Computed values

bare TiN(100) surface, one impact of a neutral 25 eV H atom, impacting along the normal, in-plane distances 1.08 Å from the uppermost N and 1.12 Å from Ti 0.2 Å below the top, at 0 K / r2SCAN molecular dynamics (remark: the slab is thin for this impact; one trajectory, not a mean; leaves out the loss to the electrons, which may be larger) / H projectile depth at deepest penetration (from the topmost host atom, positive downward) 7.55 angstrom